Computed values

Zr₄Ru₅Al (space group P4/mmm, no. 123) by r²SCAN → imaginary dielectric function ε2 (interband only) at 3 eV 22, imaginary dielectric function ε2 (interband only) at 5 eV 14
Cu₃Co₄O₁₂ (space group Im3̄, no. 204) by r2SCAN+U → magnitude of CQ(Co) 9.68 MHz, highest nuclear quadrupole resonance frequency of cobalt 2.07 MHz, EFG tensor eigenvalue Vzz for O -11.0 ×10²¹ V/m², O-site field-gradient asymmetry parameter 0.00, magnitude of CQ(O) 6.83 MHz, highest nuclear quadrupole resonance frequency of oxygen 2.05 MHz
La7Ir3 (space group P63mc) by r²SCAN → bulk modulus K 50 GPa
CaCuF₆ (space group P1̄, no. 2) by HSE06 → calculated direct band gap 2.15 eV